Computed values

rutile GeO2 (P42/mnm), (100) surface, 6.6 Å film | HSE06@PBE | E_vac − E_CBM: 5.67 eV
Hf5S2Se6Te2 (P3m1) | rVV10 | average DOS within approximately ±0.4 eV of the Fermi level: 0.221 states/eV per atom
AgCoCl3 (Cmc21, #36) | rVV10 (remark: not the ground state) | hole eff. mass (directional harmonic avg.): 2.708 m0 | largest single-site spin moment (m_max): 2.421 Bohr magnetons
Sr3Al2Ge2 (Immm, #71) | HSE06 | calculated energy band gap: 0.00 eV
HfNb3WC5 (R3m), Ti substituting for Hf, 1 in 4 | PBEsol (remark: doubtful: the cells may differ in a second way, such as a distortion that only some of them made, so their differences needn't come from the stated change) | substitution energy E_sub: 0.18 eV
Bi4S3OTe2 (C222, #21) | HSE06 | calculated energy band gap: 0.00 eV
ordered PtSe0.125S0.875 (P1, #1) | PET-OMat-S (machine-learned potential) | transverse acoustic velocity vT in polycrystalline form: 2.122 km/s | θD^el: 271.5 K
PtPd14Cu (Amm2, #38), neutral Pt antisite on the Pd site (site 1 of 7), 48-atom cell, from the pure elements | r2SCAN | formation energy: -0.16 eV
tungsten hemiboride (W2B) (I4/mcm, #140), Se-for-B substitution, 1 in 8 | r2SCAN | substitution energy E_sub: 4.32 eV
Hf2FeIr (P4/mmm), neutral Fe vacancy, 32-atom cell | MS-PBEl (remark: doubtful) | average DOS within approximately ±0.4 eV of the Fermi level: 0.537 states/eV per atom | spin polarization near the Fermi level: 22.61 % | net μ_spin per cell: 4.704 Bohr magnetons | largest single-site spin moment (m_max): 1.460 Bohr magnetons
Sc2Pd2Ga (Immm, #71) | SevenNet-0 (machine-learned potential) | G_VRH: 17.53 GPa | modulus of elasticity (Hill average): 49.78 GPa | Voigt-Reuss-Hill Poisson ratio ν_VRH: 0.419 | polycrystalline longitudinal elastic wave velocity vl: 4.350 km/s | transverse acoustic velocity vT in polycrystalline form: 1.620 km/s | θD^el: 206.9 K
UPdIn (P31m, #157), neutral In antisite on the Pd site (next to 6 In and 3 U), 27-atom cell | PBEsol | average DOS within approximately ±0.4 eV of the Fermi level: 2.240 states/eV per atom | spin polarization near the Fermi level: 75.77 % | net μ_spin per cell: 22.08 Bohr magnetons | largest single-site spin moment (m_max): 2.179 Bohr magnetons
LaTiSb2 (P4/nmm), (101) surface, 11.9 Å film | PBEsol | surface energy σ: 1.08 J/m2
FrCu3S2 (P-3m1, #164), neutral Cu interstitial, 36-atom cell | PBEsol (remark: doubtful) | net μ_spin per cell: 0.333 Bohr magnetons | largest single-site spin moment (m_max): 0.042 Bohr magnetons
Nb8Mn5Fe3 (Pm-3m) | r2SCAN | magnetic moment per atom: 0.22 μ_B/atom
Y4Se5Te (C2/m), neutral F interstitial, 30-atom cell, from the pure elements | HSE06 (remark: doubtful: it includes the strain energy of another functional's geometry) | formation energy: -2.02 eV